Computed values

anatase TiO$_{2}$, fluorine substituting for oxygen next to a hydrogen interstitial defect, charge +2 by DFT (r2SCAN) (remark: such values missed their lab check, which had only other elements) -> initial-state Ti 2p BE shift vs. the perfect crystal (avg. of 2 atoms, 2.4 Å from defect center) 0.07 eV, initial-state Ti 2p BE shift vs. the perfect crystal (avg. of 2 atoms, 2.9 Å from defect center) 0.01 eV, initial-state ΔBE(Ti 2p) vs. defect-free crystal (single atom at r = 3.7 Å from defect center) 0.19 eV, initial-state ΔBE(Ti 2p) vs. defect-free crystal (single atom at r = 4.0 Å from defect center) 0.19 eV, initial-state ΔBE(Ti 2p) vs. defect-free crystal (single atom at r = 5.2 Å from defect center) 0.22 eV